DFT results

Calculations on MgTe (magnesium telluride) (space group F-43m, No. 216) (uniaxially strained by -1% along [110]) with DFT-PBEsol yield an energy difference ΔE with respect to the unstrained lattice of 0.355 meV/atom and a σ_uniaxial (tensile > 0) of -0.338 GPa.
Calculations on CuAlCOCl4 (space group P-1, No. 2) (uniaxially strained by -1% along [100]) with r²SCAN+D3(BJ) yield an energy difference ΔE with respect to the unstrained lattice of 0.102 meV/atom and a σ_uniaxial (tensile > 0) of -0.186 GPa.
With DFT-PBEsol, we obtain for CaSn2S3 (space group I4/mmm, No. 139) (+1.5% uniaxial deformation along [100], cell otherwise fixed) an energy difference ΔE with respect to the unstrained lattice of 1.716 meV/atom and a σ_uniaxial (tensile > 0) of 1.545 GPa.
Calculations on CsH2I (space group Pmmn) (+0.8% biaxial strain in the (001) plane) with DFT-r2SCAN yield an energy difference ΔE with respect to the unstrained lattice of 0.203 meV/atom and an average in-plane normal stress (+ tensile, − compressive) of 0.127 GPa.
Calculations on Pb3SnSe4 (space group R-3m, No. 166) (-3% biaxial strain in (0001), no Poisson relaxation) with CHGNet 0.3.0 (machine-learned potential) yield an energy difference ΔE with respect to the unstrained lattice of 13.98 meV/atom and an average in-plane normal stress (+ tensile, − compressive) of -2.686 GPa.
With SCAN, we obtain for GaB2N2P (space group I-4m2, No. 119) ((110) in-plane biaxial strain of -0.5%) an energy difference ΔE with respect to the unstrained lattice of 0.784 meV/atom and an average in-plane normal stress (+ tensile, − compressive) of -2.411 GPa.
Calculations on delafossite YCuO2 (space group R-3m, No. 166) ((11-20) in-plane biaxial strain of +1%) with WC yield an energy difference ΔE with respect to the unstrained lattice of 2.494 meV/atom and an average in-plane normal stress (+ tensile, − compressive) of 2.608 GPa.
Calculations on BN (space group F-43m) (-1% biaxial strain in the (111) plane) with GFN1-xTB (tight binding) yield an energy difference ΔE with respect to the unstrained lattice of 3.934 meV/atom and an average in-plane normal stress (+ tensile, − compressive) of -10.95 GPa.
With DFT-r2SCAN, we obtain for Mg3Zn2O5 (space group R-3m) (-0.8% biaxial strain in the (0001) plane) an energy difference ΔE with respect to the unstrained lattice of 1.614 meV/atom and an average in-plane normal stress (+ tensile, − compressive) of -3.232 GPa.
Calculations on 2H-SnS2 (space group P-3m1) (+1.5% shear strain between [11-20] and [1-100]) with vdW-DF-C09 yield an energy difference ΔE with respect to the unstrained lattice of 0.733 meV/atom and a shear component of the stress tensor of 0.696 GPa.
Calculations on Na3LiSr2O4 (space group Cm, No. 8) ((100) in-plane biaxial strain of +1%) with DFT-PBEsol yield an energy difference ΔE with respect to the unstrained lattice of 1.144 meV/atom and an average in-plane normal stress (+ tensile, − compressive) of 1.250 GPa.
Calculations on FeAsTe (space group P21/c) (-3% uniaxial strain along [010]) with DFT (LDA) yield an energy difference ΔE with respect to the unstrained lattice of 15.95 meV/atom and a σ_uniaxial (tensile > 0) of -10.03 GPa.
With GFN1-xTB (tight binding), we obtain for GaAl2P2As (space group I-4m2, No. 119) ((001) in-plane biaxial strain of +4.5%) an energy difference ΔE with respect to the unstrained lattice of 23.02 meV/atom and an average in-plane normal stress (+ tensile, − compressive) of 3.531 GPa.
Calculations on HgB2C8N8 (space group P-3m1, No. 164) ((0001) in-plane biaxial strain of +3%) with r²SCAN+D3(BJ) yield an energy difference ΔE with respect to the unstrained lattice of 3.833 meV/atom and an average in-plane normal stress (+ tensile, − compressive) of 1.244 GPa.
With DFT-PBEsol, we obtain for ordered Rb0.5Li0.5Br (space group Immm, No. 71) (uniaxially strained by -1.5% along [100]) an energy difference ΔE with respect to the unstrained lattice of 0.499 meV/atom and a σ_uniaxial (tensile > 0) of -0.350 GPa.
With SevenNet-l3i5 (machine-learned potential), we obtain for cubic calcium fluoride (uniaxially strained by +1% along [110]) an energy difference ΔE with respect to the unstrained lattice of 0.362 meV/atom and a σ_uniaxial (tensile > 0) of 0.829 GPa.